Computed values

BeCdSi2As4 (I-4) was studied in r2SCANh, where its calculated band gap equals 1.93 eV.
Within r²SCAN, the (10-10) SrCo2In9 surface (P6/mmm) (no spin) is found to have an electron work function of 3.40 eV.
Within r²SCAN, Ni2PdSi4 (R-3m) is found to have a V/N of 13.6 Å³/atom.
Zr3FeCo8 (R3m) was studied in r²SCAN, where its crystal density equals 8.29 g/cc, its ΔE vs. competing phases equals 54 meV/atom, its crystal binding energy relative to isolated atoms equals 5.12 eV atom⁻¹ and its D(EF) equals 0.67 per eV per atom.